Boltzmann equation in r2SCAN, with Al's mass set to 69.7 predicts that chalcopyrite copper aluminum ditelluride (temperature: 300, mass of: Al, mass: 69.7) has a share of the lattice thermal conductivity that is tunnelling between modes at 300 K by the Boltzmann equation in r2SCAN, with one element's mass changed of 1.08 %, a share of the heat-carrying phonons' scattering that is by four-phonon collisions at 300 K by the Boltzmann equation in r2SCAN, with one element's mass changed of 15.8 %, a free path beyond which half of the heat is carried at 300 K by the Boltzmann equation in r2SCAN, with one element's mass changed of 181.5 nm, a lattice thermal conductivity along a at 300 K by the Boltzmann equation in r2SCAN, with one element's mass changed of 10.95 W/(m K), a lattice thermal conductivity along b at 300 K by the Boltzmann equation in r2SCAN, with one element's mass changed of 10.95 W/(m K) and a lattice thermal conductivity along c at 300 K by the Boltzmann equation in r2SCAN, with one element's mass changed of 11.10 W/(m K). DFT-HSE06 predicts that orthorhombic palladium disulfide has a theoretical least direct gap of 1.74 eV.